Simulation summary

Crystal; Symmetry; System; Method; Result; lab value
CdMg2ZnS2Se2; Cmm2; -; PBEsol; average electron effective mass 0.17 mₑ; -
RuCuAl4; R-3m; Si substituting for Al (10-fold site), 1 in 16; PBEsol; "a 4.008 angstrom; lattice parameter c 20.64 angstrom; average of the 10 shortest interatomic distances from the doping site 2.734 angstrom; volumetric strain based on volume per atom -1.744 %"; -
Al2NP; R3m, #160; -; MACE-MPA-0 (machine-learned potential); "elastic stiffness constant C44 54.93 GPa; Poisson's ratio νH in the Hill approximation 0.297; Vickers hardness (empirical model) 8.020 GPa; isotropic aggregate VP 8.246 km s⁻¹; S-wave velocity of the polycrystalline material 4.427 km s⁻¹; Debye temperature from elastic constants 594.7 K"; -
chromium sulfur bromide (CrSBr); Pmmn, #59; -; rSCAN; theoretical VBM–CBM gap 0.82 eV; band gap = 1.5 eV (approximate)
ordered Ge1.5Si1.5N4; P-6, #174; O substituting for N (next to 1 Ge and 2 Si), 1 of 24 replaced; PBE; "a 7.959 angstrom; lattice parameter c 3.016 angstrom; average of the 3 shortest interatomic distances from the doping site 1.900 angstrom; volumetric strain based on volume per atom 1.395 %"; -
La5YO9; P3m1, #156; neutral O vacancy defect (site 2 of 9), 45-atom cell, chemical potentials of the pure elements; PBEsol; formation energy E_f 6.48 eV; -
magnesium metagermanate ilmenite; -; -; PBE+D3; average electron effective mass 0.36 mₑ; -
(11-20) In2GaAs3 surface; P3m1, #156; slab thickness = 4.2 Å; PBEsol; ionization potential (IP) 5.17 eV; -